Calculated properties

a-InGaZnO4 obtained at a quenching rate of 270 K ps⁻¹, O atom (of a hydroxyl; neighbours Zn at 1.94 Å (which has 4 O), Ga at 2.13 Å (5 O), In at 2.39 Å (6 O); H at 0.991 Å; 0.99 Å from the defect) at interstitial H (charge -1; as a hydroxyl; nearest metals Zn at 2.1 Å, Ga at 2.3 Å, Ga at 2.5 Å, In at 2.9 Å and In at 3.2 Å) / HSE06 on r²SCAN geometries (remark: such values missed their lab check; a learned potential made the glass; metals trap two of the electrons, and in HSE06 such forms are almost never as stable as charge +1; includes a lasting rearrangement of the glass; the sign means little, as η is near 1) / quadrupole coupling C_Q of ¹⁷O 4.84 MHz / field-gradient asymmetry η 0.79
amorphous In2O3, O atom (bonded to 3 In; 3.50 Å from the defect) at interstitial H (charge +1; as a hydroxyl; nearest metals In at 2.7 Å, In at 2.7 Å, In at 2.7 Å, In at 2.8 Å and In at 2.9 Å) / r2SCAN meta-GGA (remark: such values missed their lab check; a learned potential made the glass) / quadrupole coupling C_Q of ¹⁷O 3.39 MHz / field-gradient asymmetry η 0.77
a-In–Ga–Zn–O with cation ratio In:Ga:Zn = 3:1:1, O atom (bonded to 3 In and 1 Ga; to 2 In and 1 Ga without the defect; 3.22 Å from the defect) at an O vacancy (charge 0; the missing O was bonded to 3 In and 1 Ga; nearest metals In at 1.7 Å, Ga at 1.7 Å, In at 2.6 Å, In at 2.8 Å and In at 3.5 Å) / LAK on r²SCAN geometries (remark: such values missed their lab check; a learned potential made the glass) / quadrupole coupling C_Q of ¹⁷O -2.91 MHz
a-In–Ga–Zn–O with cation ratio In:Ga:Zn = 1:3:6, O atom (bonded to 2 Ga and 1 Zn; 2.54 Å from the defect) at interstitial H (charge -1; as a hydroxyl; nearest metals Zn at 2.3 Å, Zn at 2.4 Å, Ga at 2.4 Å, Zn at 2.7 Å and Zn at 2.9 Å) / HSE06 on r²SCAN geometries (remark: such values missed their lab check; a learned potential made the glass; metals trap two of the electrons, and in HSE06 such forms are almost never as stable as charge +1) / quadrupole coupling C_Q of ¹⁷O 4.80 MHz
amorphous Ga2O3, O atom (bonded to 3 Ga at 1.86 to 1.90 Å), defect-free, quenched sample 1 / r2SCAN meta-GGA (remark: such values missed their lab check; a learned potential made the glass) / quadrupole coupling C_Q of ¹⁷O 6.40 MHz / field-gradient asymmetry η 0.41
a-In–Ga–Zn–O with cation ratio In:Ga:Zn = 1:4:1, O atom (bonded to 2 Ga and 1 Zn at 1.82 to 1.98 Å), quenched, defect-free, sample ID 2 / r²SCAN with semicore states (remark: such values missed their lab check; a learned potential made the glass; the sign means little, as η is near 1) / quadrupole coupling C_Q of ¹⁷O 3.96 MHz
amorphous In-Ga-Zn oxide (In:Ga:Zn = 1:2:1), O atom (bonded to 1 In, 1 Ga and 1 Zn at 1.83 to 2.14 Å), defect-free, quenched sample 3 / LAK on r²SCAN geometries (remark: such values missed their lab check; a learned potential made the glass) / quadrupole coupling C_Q of ¹⁷O 4.45 MHz
amorphous indium gallium oxide with an atomic In:Ga ratio of 3:1, O atom (bonded to 3 In and 1 Ga at 1.89 to 2.36 Å), quenched, defect-free, sample ID 2 / r2SCAN meta-GGA (remark: such values missed their lab check; a learned potential made the glass) / quadrupole coupling C_Q of ¹⁷O -2.45 MHz / field-gradient asymmetry η 0.78